With DFT-HSE06, we obtain for the B<sub>Ga</sub>–As<sub>N</sub> center in wurtzite gallium nitride (most favourable atomic arrangement for each defect charge) (remark: not checked against measurements) an ε(+2/+1) − E<sub>VBM</sub> at ΔV/V = -1.5% (hydrostatic) of 0.442 eV, an ε(+2/+1) − E<sub>VBM</sub> at ΔV/V = +1.5% (hydrostatic) of 0.558 eV, a CTL (+2/+1) referenced to the valence band edge, -2% in-plane biaxial strain on (001) of 0.394 eV, a CTL (+2/+1) referenced to the valence band edge, +2% in-plane biaxial strain on (001) of 0.493 eV, a (+2/+1) charge transition level above the VBM at -1% strain under uniaxial stress along [100], most favorable defect orientation of 0.503 eV and a (+2/+1) charge transition level above the VBM at +1% strain under uniaxial stress along [100], most favorable defect orientation of 0.558 eV.

Calculations on dissociation of adsorbed CO into C and O adatoms on the Al-terminated Al<sub>3</sub>Ti(110) surface with harmonic transition-state theory on RPBE//rev-vdW-DF2 yield a log10(k<sub>f</sub>/s⁻¹) at 200 °C of 1.3, a log10(k<sub>f</sub>/s⁻¹) at 300 °C of 3.1, a log10(k<sub>f</sub>/s⁻¹) at 400 °C of 4.4, a common logarithm of the rate constant of the back reaction in s⁻¹ per site, at 300 °C and unit coverages of -2.7 and a common logarithm of the reaction probability per molecule striking the surface from the gas at 300 °C of -6.0.

Calculations on Mg on Co's site in Co [Fm-3m] with DFT-PBEsol yield a solute local moment of -0.1 μ_B and a ΔM<sub>tot</sub> (defective minus pristine cell) of -2.9 μ_B.

Calculations on the gas-phase dissociative ionization e⁻ + SnMe3 → SnMe2 + CH3⁺ + 2 e⁻ with PBE0-D3(BJ)//ωB97X-D3(BJ) (remark: not checked against measurements) yield an E<sub>th</sub> (thermochemical, 0 K) of 11.68 eV.

With LAK on r²SCAN geometries, we obtain for an O atom (bonded to 2 Ga and 1 Zn at 1.83 to 2.03 Å) in amorphous Ga-Zn oxide (Ga:Zn = 1:1) (defect-free, quenched sample 2) (remark: such values missed their lab check; a learned potential made the glass; the sign means little, as η is near 1) a ¹⁷O NMR quadrupolar coupling parameter C_Q of 4.49 MHz.

Calculations on the encounter complex of ScCl<sub>3</sub> and HN(CH<sub>3</sub>)<sub>2</sub> in the gas-phase protolysis yielding Sc(N(CH<sub>3</sub>)<sub>2</sub>)Cl<sub>2</sub> and HCl (singlet state) with ωB97X-D3(BJ) yield a relative entropy at 298 K and 1 bar (vs. separated reactants) of -159.6 J/(mol K) and an overall charge on the first reactant's atoms by Hirshfeld (stockholder) partitioning of -0.34 e.

With ωB97M-V//ωB97X-D3(BJ), we obtain for gaseous Zr(MeCp)2(OMe) (name: methoxobis(methylcyclopentadienyl)zirconium) (remark: not checked against measurements; more diffuse functions might bind the anion more) an adiabatic electron affinity of 0.08 eV and a VDE (anion) of 0.17 eV.

With r²SCAN+rVV10, we obtain for WCl<sub>5</sub> on AlN(0001) with the top Al atoms 75% NH<sub>2</sub>- and 25% NH<sub>3</sub>-covered (molecular adsorbate, areal density 1.00 nm⁻²) (remark: the slab has an unscreened polarization field; a bond of the surface opens) a net QTAIM charge of the adsorbate of -0.50 e, an adsorbate-induced shift of the vacuum level of 2.95 eV and an absolute value of the Hirshfeld magnetic moment on the adsorbate of 1.02 μ_B.

With B3LYP-D4/C-PCM, we obtain for the first transition state in the aqueous cleavage of the Si-Si bond of Si(OH)3-SiH3 (a cluster model of silicon) by H2F3⁻ (3 further explicit waters, etchant at 1 mol/L, associative path; at this point: Si-F forms) a distance between the central Si and the leaving Si of 2.337 Å, an unsigned wavenumber of the imaginary mode of 40 cm⁻¹, a Si-F distance (forming bond) of 2.641 Å and an angle between the incoming and leaving groups at the reaction center of 77 degrees.

With r²SCAN-D4/SMD//B3LYP-D4 with no outer waters, we obtain for [Ni(H<sub>3</sub>SiO<sub>4</sub>)(H<sub>2</sub>O)<sub>5</sub>]⁺(aq) + H<sub>3</sub>SiO<sub>4</sub>⁻(aq) ⇌ [Ni(H<sub>3</sub>SiO<sub>4</sub>)<sub>2</sub>(H<sub>2</sub>O)<sub>4</sub>](aq) + H<sub>2</sub>O (ligand, in any protonation state: silicate) (remark: the same calculation in ωB97M-V/SMD missed its lab check; the method's mean absolute error on like measurements is 8.8 log units) a log K for binding at 25 °C of 8.2.

Calculations on an isolated pair of neutral Y and In atoms (lowest electronic state found, spin-unrestricted) with scalar-relativistic Hartree-Fock (remark: unlike r2SCAN's) yield a net unpaired electron count at an internuclear distance of 1.3 Å of 4, a net unpaired electron count at an internuclear distance of 1.4 Å of 4, a net unpaired electron count at an internuclear distance of 1.5 Å of 4, a net unpaired electron count at an internuclear distance of 1.6 Å of 4 and a net unpaired electron count at an internuclear distance of 2.2 Å of 4.

Calculations on the gas-phase dissociative electron attachment e⁻ + Hf(OiPr)2 → Hf(OiPr) + OiPr⁻ with B2GP-PLYP-D3(BJ)//ωB97X-D3(BJ) (remark: not checked against measurements) yield an E<sub>th</sub> (thermochemical, 0 K) of 3.63 eV.